First-principles data

| compound | space group | system | functional | remark | result |
|---|---|---|---|---|---|
| CuAl6 | C2/m, No. 12 | - | PBE | - | D(E) averaged from about 0.4 eV below to about 0.4 eV above EF 0.391 states/eV per atom |
| Ga3AlO6 | Cm, No. 8 | S_O (site 2 of 6), sublattice concentration 1/18 | PBE | - | lattice parameter a 12.52 Å; unit cell dimension b 3.109 Å; lattice parameter c 5.891 Å; mean dopant–neighbour distance over the 3 closest atoms 2.191 Å; per-atom volume change ΔV/V0 4.099 % |
| InAl2P3 | P3m1, No. 156 | Sn_In, -2.4% biaxial strain in the (0001) plane (cubic {111}), 1 in 4 substituted | PET-MAD-S 1.6 (machine-learned potential) | - | substitution energy 0.7 eV |
| C40 VSi2 | P6222 | (0001) surface, 8.5 Å film | PBEsol | - | average nearest-neighbour interatomic distance 2.465 Å; film thickness (nucleus to nucleus) 6.426 Å; shortest interatomic distance 2.421 Å |
| rosiaite-type PbSb2O6 | - | (11-20) surface plane, 8.1 Å thick film | PBE | - | calculated direct gap Eg,dir 2.274 eV |
| stannite-type CuZn2GaS4 | - | Si_Ga, sublattice concentration 1/4 | WC | doubtful: it includes the strain energy of another functional's geometry | substitution energy 1.9 eV |
| Ta3Nb2C5 | C2/m, No. 12 | Ta_Nb^{0}, cell size N_atoms = 30 | LDA | - | D(E) averaged from about 0.4 eV below to about 0.4 eV above EF 0.326 states/eV per atom |
| HfZrCl8 | P1, No. 1 | - | PBE+D3(BJ) | - | calculated largest Eg near the Fermi energy 3.611 eV; calculated HOMO-LUMO gap 3.611 eV |
| scheelite-type PbMoO4 | - | (001) surface plane, 15.4 Å thick film | RPBE | - | VBM depth below vacuum 7.0 eV |
| VMoN2 | P-6m2, No. 187 | (11-20) surface plane, 4.2 Å thick film | PBEsol | - | specific surface energy 2.8 J m-2 |
| HfPtSi2 | Pmn21 | (100) surface, 4.1 Å film | PBE | - | average nearest-neighbour interatomic distance 2.508 Å; film thickness (nucleus to nucleus) 2.348 Å; shortest interatomic distance 2.430 Å |
| GaAl2As3 | I-4m2 | (100) surface, 8.1 Å film | BLYP | - | VBM depth below vacuum 5.0 eV |